HSE06 ΔSCF on r2SCAN geometries gives As on O's site in monoclinic ZrO2 in P21/c (charge -1, on the O site with 3 Zr at 2.05 to 2.16 Å, atom: O with 3 Zr at 2.09 to 2.20 Å and 1 O at 2.67 Å, 2.7 Å from the defect) (remark: such values missed their lab check) a core-level O 1s binding-energy shift (relative to the same site in the perfect crystal) of -0.65 eV and a core-level O 1s binding-energy shift (relative to the mean over O's sites in the perfect crystal) of -0.90 eV. HSE06 on r2SCAN geometries gives a Ga atom (bonded to 4 O; 3.82 Å from the defect) at an O vacancy holding one H (charge +1; as H on metal; the missing O was bonded to 3 In and 1 Ga; nearest metals In at 2.1 Å, In at 2.2 Å, Ga at 2.3 Å, In at 2.3 Å and Ga at 3.3 Å) in non-crystalline InGaZnO$_4$ (remark: such values missed their lab check; a learned potential made the glass) a quadrupole coupling C_Q of ⁷¹Ga of 26.0 MHz. TASK on r2SCAN geometries gives F-43m GaAs containing 6.9×10²⁰ cm⁻³ of Mg_Ga defects (3.12% of Ga sites) (periodic charge-neutral doping, pristine r2SCAN lattice constants, SOC not included) (remark: not checked against measurements) an energy of the conduction valley at L relative to the band edge (undoped host) of 0.337 eV and a change on doping in the energy of the conduction valley at L relative to the band edge of 0.009 eV. HSE gives missing O atom near the interface of amorphous SiO$_2$ with amorphous InGaZnO$_4$ (6.3 Å from interface 2 in a-InGaZnO$_4$, coordinated by 2 In and 2 Zn) (remark: one site in one model) a net spin moment (charge state +2) of 0.00 μB and a shortest distance across the vacancy, Zn-Zn (charge state +2) of 3.40 Å. HISS gives a Ga dangling bond (backed by three N) with added H near the interface of SiO2 on the polar faces of Al0.25Ga0.75N (interface 1: metal-face Al$_{0.25}$Ga$_{0.75}$N(0001)/SiO$_2$, 0.5 Å into Al$_{0.25}$Ga$_{0.75}$N) (remark: one site in one model; a lower structure may be missing; a nearby site is lower; a lower state of another sort isn't counted; not checked against measurements) a binding energy (positive if bound) relative to a free H atom (charge +1 before and after) of 1.12 eV. r2SCAN+rVV10 gives bis(ethylcyclopentadienyl)ruthenium adsorbed on a full inhibitor layer of CF3COOH (bound by CF3COOH + NH2* → C2O2F3* + NH3; 3.4 per nm²), less one molecule per cell, on amorphous Si$_3$N$_4$ surface with 4.3 NH$_2$ nm⁻² and 4.3 NH nm⁻² (1.16 nm² supercell) (remark: not checked against measurements; one patch of a glass that a learned potential made; the slab has a lower form) a molecular adsorption energy (negative if bound) of -0.91 eV. binary-encounter-Bethe (BEB) theory on Hartree-Fock orbitals with an ωB97M-V threshold gives gaseous OsBr2 (name: osmium dibromide) (remark: not checked against measurements; Hartree-Fock's electronic state may differ from DFT's) a peak total electron-impact ionization cross section of 12.4 Å² and an electron energy at the peak of the ionization cross section of 65 eV. r2SCAN on HSE06 geometries predicts that H in an interstitial position neighboring H in an interstitial position in o-hafnium oxide in Pca2$_1$, #29 (charge +1, spin 1/2, about C1 symmetry, nucleus: O with 1 H at 1.04 Å and 3 Hf at 2.11 to 2.32 Å, 1.04 Å from the atom with the most spin) (remark: this charge is never the stable one; the electron may be partly the host's own; in a test radical the isotropic part was over 25% off the all-electron value) has an isotropic ¹⁷O hyperfine coupling a of -111 MHz and an axial ¹⁷O hyperfine coupling b (A∥ = a + 2b) of -15.5 MHz. PBEsol on HSE06 geometries gives a Tl substitutional in silicon-I (charge 0, spin 1/2, about C3v symmetry, nucleus: Si with 4 Si at 2.35 to 2.36 Å, 6.14 Å from the atom with the most spin, mean of 3 alike) (remark: probably depends on the cell's size; the isotropic part lacks core polarization) an isotropic ²⁹Si hyperfine coupling a of -3.19 MHz and an axial ²⁹Si hyperfine coupling b (A∥ = a + 2b) of -2.83 MHz. scalar-relativistic r2SCAN predicts that an isolated system of two neutral strontium atoms (lowest of the calculated electronic states) has an energy of the next electron configuration found above the lowest (1.8 Å apart) of 0.19 eV, an energy of the next electron configuration found above the lowest (2 Å apart) of 0.49 eV, an energy of the next electron configuration found above the lowest (2.2 Å apart) of 0.62 eV, an energy of the next electron configuration found above the lowest (2.4 Å apart) of 0.53 eV, an energy of the next electron configuration found above the lowest (2.6 Å apart) of 0.40 eV and an energy of the next electron configuration found above the lowest (2.8 Å apart) of 0.16 eV. r²SCAN gives O at the Σ5 (210)[001] symmetric tilt grain boundary in bcc W (one solute atom per 0.90 nm²) (remark: not checked against measurements) a free-surface segregation energy from an interstitial site in bulk W (negative if bound) (solute at its most stable site on either fracture surface) of -5.77 eV. r2SCAN+rVV10 gives layered hexagonal (held flat) ZnO with Mg on 25% of the cation sites, with the dopants confined to every second basal plane (stress-free, Zn36Mg12O48 cell) (remark: not checked against measurements) a lattice constant a of 3.439 Å and a lattice constant c of 4.345 Å. r2SCAN + defect scattering theory gives an Al self-interstitial in cubic IrAl in Pm$\bar{3}$m, #221 (remark: not checked against measurements; a host atom left its site as it relaxed; spin-orbit coupling would change it; another form may be the real one) a residual resistivity in the dilute limit of 26.8 μΩ cm per at.%. optB88-vdW//r2SCAN+rVV10 predicts that the reaction HfCp(NMe2)3 → Hf(C5H5)(NMe2)2* + NMe2* (HfCp(NMe2)3 = (cyclopentadienyl)tris(dimethylamido)hafnium) at a full inhibitor layer of methanethiol (bound by MeSH → CH3S* + ½ H2; 6.1 per nm²), less one molecule per cell, on Cu(111) (clean surface) (1.48 nm² supercell) (remark: not checked against measurements; an unconfirmed saddle; the inhibitors move aside, over an unknown barrier) has a transition-state energy (relative to the separated reactants) of 0.35 eV, an activation barrier (from the adsorbed state) of 1.42 eV and a shift of the transition-state energy by the inhibitor (inhibited less uninhibited surface, each at its best site) of 0.75 eV. LAK on r2SCAN geometries gives a Zn atom (bonded to 5 O; 3.50 Å from the defect) at an O vacancy holding two H (charge 0; as two H on metals; the missing O was bonded to 1 In, 1 Ga and 2 Zn; nearest metals Ga at 1.8 Å, Zn at 1.8 Å, Zn at 2.5 Å, In at 2.9 Å and Zn at 3.5 Å) in amorphous In-Ga-Zn oxide (In:Ga:Zn = 1:3:6) (remark: such values missed their lab check; a learned potential made the glass; includes a lasting rearrangement of the glass) a quadrupole coupling C_Q of ⁶⁷Zn of 13.8 MHz. transition-state theory on r2SCAN+rVV10 gives the reaction Si-C + NH3 → Si-NH2 + H-C of one molecule with one Si-C bond in OSG network (SiCOH) of composition Si$_{32}$C$_{16}$O$_{48}$H$_{32}$ whose bridging units are 25% CH$_2$ (a single typical 1.87 Å bond between the attacked Si (bound to 2 O, 2 C) and the leaving C (bound to 2 H, 2 Si, angles to the bond 109°, 110°, 111°)) (remark: not checked against measurements; the glass is a bond-switching model; may be several orders of magnitude too high; no tunnelling or back reaction) a log10 of the rate constant in s⁻¹ (once the molecule is beside the bond, 25 °C) of -33.2 and a log10 of the rate per bond in s⁻¹ (in equilibrium with the gas at 1 bar, 25 °C) of -33.2.